## Zr2Se3S3, sheet, +2% biaxial strain in its plane
r2SCAN meta-GGA results
remark: doubtful
electron affinity: 4.6 eV

## Zn₂PH (space group P-6m2, hexagonal)
r²SCAN+D3(BJ) results
volume: 16 Å³/atom

## ZrCu₂Cd (space group Fm-3m, cubic)
DFT (PBE) results
unit-cell edge length a: 6.404 Å
crystal density: 8.363 g/cm^3
average nearest-neighbor distance: 2.773 Å

## Hf₅GaSn₃ (space group P6₃/mcm, hexagonal), -1% uniaxial strain along [1-100]
DFT (PBEsol) results
N(E) within ~0.4 eV of EF: 0.550 states/eV per atom
strain-induced change in total energy: 1.340 meV atom⁻¹
σ (uniaxial, tension positive): -2.103 GPa

## LiFeAs (space group P4/nmm, tetragonal), spins ferromagnetic
r2SCAN meta-GGA results
magnetic moment per atom: 0.7 μB per atom

## Ti₄Ru₅Ni (space group P4/mmm, tetragonal)
optB88-vdW results
remark: doubtful: it includes the strain energy of another functional's geometry
formation energy from the elements: -0.6 eV atom⁻¹

## YAl2 (space group Fd-3m)
rSCAN results
N(E) within ~0.2 eV of EF: 0.528 states/eV per atom

## NaZnHCl₂ (space group Pmmm, orthorhombic), at 5 GPa
DFT-LDA results
calculated smallest direct gap: 3.300 eV

## Ba₂ScTaO₆ (space group Pmm2, orthorhombic), -1.5% uniaxial strain along [100]
DFT (PBEsol) results
remark: doubtful
reciprocal of the direction-averaged inverse hole effective mass: 1.632 mₑ

## TiTaSi₄ (space group Amm2, orthorhombic)
DFT (PBEsol) results
crystal density: 6.621 g/cm^3
average nearest-neighbor distance: 2.503 Å
unit-cell edge length a: 3.576 Å
cell length b: 3.529 Å
c: 13.56 Å
average of the 10 shortest interatomic distances from the Ta site: 2.697 Å

## Sr₂SnZrO₆ (space group P4/mmm, tetragonal), at 9 GPa
CHGNet 0.3.0+D3(BJ) (machine-learned potential) results
volume: 13 Å³/atom

## Al3PAs2 (space group I-4m2), +2.25% uniaxial strain along [100]
PET-MAD-S 1.6+D3(BJ) (machine-learned potential) results
volume: 22 Å³/atom